Simulation summary

## hydroxylated α-cristobalite SiO2(101) (4.9 OH/nm², single silanols), etch step (*O)3Si(OH) + H2O(g) → (*O)2Si(OH)2 + *OH (H2O breaking the Si-O back bond, with a neighbouring group of the surface as the proton's relay), lateral cell size: 1.63 nm²
transition-state theory on RPBE//r2SCAN+rVV10 results
remark: r2SCAN+rVV10 missed its lab check on barriers; a higher saddle may lie on the way; a lower path may exist
log10 reaction rate (s⁻¹ per free site, from gas, 1 Torr, 25 °C): -37.0
log10 reaction rate (s⁻¹ per free site, from gas, 1 Torr, 250 °C): -20.7
log10 reaction rate (s⁻¹ per free site, from gas, 1 Torr, 600 °C): -11.9
decadic logarithm of the barrier-crossing rate constant in s⁻¹ from the adsorbed state at 25 °C: -31.7
decadic logarithm of the barrier-crossing rate constant in s⁻¹ from the adsorbed state at 250 °C: -13.1
decadic logarithm of the barrier-crossing rate constant in s⁻¹ from the adsorbed state at 600 °C: -3.2

## Si(001)-(2×1):H at an in-plane strain of +3.0%, reaction SiCl2(g) + H* → SiHCl2* (insertion in a surface bond) at a surface Si atom, 2.51 nm² simulation cell
transition-state theory on r2SCAN+rVV10 results
remark: not checked against measurements
base-10 logarithm of the per-site rate (s⁻¹, per free site) of barrier crossing from the gas at 1 Torr and 400 °C: 1.7
base-10 logarithm of the per-site rate (s⁻¹, per free site) of barrier crossing from the gas at 1 Torr and 600 °C: 1.7
base-10 logarithm of the per-site rate (s⁻¹, per free site) of barrier crossing from the gas at 1 Torr and 800 °C: 1.7
base-10 logarithm of the per-site rate (s⁻¹, per free site) of barrier crossing from the gas at 1 Torr and 1000 °C: 1.8
log k (base 10, s⁻¹) referenced to the adsorbed state, T = 400 °C: 7.9
log k (base 10, s⁻¹) referenced to the adsorbed state, T = 600 °C: 8.9